We ran PET-OMat-S (machine-learned potential) on NiZnSn2 (P-3m1) (at 7.5 GPa) (remark: without LO-TO splitting) and found that its highest-frequency Γ mode without LO–TO splitting is 268 cm^-1.
We ran DFT (PBE) on Zr₂FeSe₂S₂ (Cm, #8) (ε_biax = -1% in the (001) plane) and found that its net spin moment is 0.29 μB/atom.
When Ba₂MnVO₆ (Pmm2, #25) (ε_biax = -3% in the (001) plane) is calculated with DFT (PBEsol), the net spin moment is 0.31 μB/atom.
When PbCaTi₂O₆ (Pmm2, #25) is calculated with DFT (PBE) (remark: doubtful), the me* is 0.86 m0.
We ran DFT-LDA on H₂O (P4₂nm, #102) (under uniaxial strain of +3.6% in the [001] direction) and found that its calculated E_gap is 5.73 eV. Experiment gives unstrained H2O (ice, P63/mmc) an optical gap of 7.4 eV (ultraviolet absorption edge).
We ran rigid-ion Morse (force field) on ordered Ba₀.₅Sr₀.₅TiO₃ (Fm3̄m, #225) (ε_biax = +1.5% in the (111) plane) and found that its volume per atom is 12.8 Å^3/atom.
When YbZnS₂ (R3̄m, #166) (P = 6 GPa) is calculated with DFT (PBE) (remark: 4f levels left out), the orientationally averaged effective hole mass (harmonic average) is 0.637 m0.
When ordered Sc₀.₂₅In₀.₇₅N (Pm3̄m, #221) (under uniaxial strain of +2.4% in the [111] direction) is calculated with PET-MAD-S 1.6 (machine-learned potential), the strain energy is 7.013 meV atom⁻¹ and the tension-positive uniaxial stress is 7.695 GPa.